Within DFT (r2SCAN), MoW<sub>5</sub>V<sub>6</sub> (Immm, no. 71) is found to have a real relative permittivity (n² − k²) at 633 nm of 1.4 and an imaginary relative permittivity (2nk) at 633 nm of 26.

Pd<sub>4</sub>As (P-42<sub>1</sub>c, no. 114) was studied in DFT (r2SCAN), where its bare plasma frequency ω<sub>pl</sub> equals 3.41 eV, its v<sub>F</sub>,rms equals 3.78 ×10⁵ m/s, its ρλ equals 17.0 ×10⁻¹⁶ Ω m², its ω<sub>p</sub>,min equals 2.38 eV, its maximum plasma frequency equals 3.82 eV and its ρλ product along the best axis equals 14.0 ×10⁻¹⁶ Ω m².

RbVOF3 (Pbam) was studied in r2SCAN+U, where its electron band mass equals 9.40 m_0.

Within hybrid DFT (HSE06), Sn<sub>3</sub>S (Pmm2, no. 25) is found to have a calculated bandgap of 0.00 eV.

Within r2SCAN+U, SrCoS<sub>2</sub>O<sub>8</sub> (R-3, no. 148) is found to have a hole effective density of states (Nv) at 300 K of 8.1e+20 per cm³, an energy separation to the next valence band of the same spin of 0.03 eV and an energy distance to the opposite-spin VBM of 0.22 eV.

CuPdFe (C2/m, no. 12) was studied in DFT (r2SCAN), where its occupation n_3d per Fe atom equals 6.6, its mean energy of the filled iron 3d states measured from the Fermi level equals -3.34 eV, its occupation n_4d per Pd atom equals 9.4, its mean energy of the filled palladium 4d states measured from the Fermi level equals -3.40 eV, its occupation n_3d per Cu atom equals 9.7 and its mean energy of the filled copper 3d states measured from the Fermi level equals -3.02 eV.

GaMgAg<sub>2</sub>S<sub>4</sub> (I-4, no. 82) was studied in DFT (r2SCAN), where its E<sub>f</sub> equals -0.67 eV/atom.

Fr2KInSb2 (Ibam) was studied in r2SCAN+rVV10, where its average Bader charge of Fr equals 0.69 e, its average Bader charge of K equals 0.72 e, its average Bader charge of In equals 0.40 e and its average Bader charge of Sb equals -1.25 e.

ScAsO3 (C2/c) was studied in DFT (r2SCAN), where its mean atomic volume equals 13.7 Å^3/atom.

Ce2Cu5Zn2 (R-3m) was studied in DFT (r2SCAN), where its μ<sub>0M</sub> equals 0.081 T and its Fermi-level spin polarization equals 17 %.

Within DFT (r2SCAN), K2NaLiO2 (Ibam) is found to have an electron band mass of 0.45 m_0.

AgSiTeO<sub>6</sub> (C2/c, no. 15) was studied in DFT (r2SCAN), where its elastic modulus c<sub>46</sub> equals -6.5 GPa.